Computed values

When AsGaInN in P3m1 is calculated with DFT-PBEsol, the lattice constant a is 3.752 Å and the lattice constant c is 6.185 Å.
When As<sub>3</sub>GaIn<sub>3</sub>P in Pmm2 is calculated with DFT-PBEsol, the lattice constant a is 4.186 Å, the lattice constant b is 8.396 Å and the lattice constant c is 5.933 Å.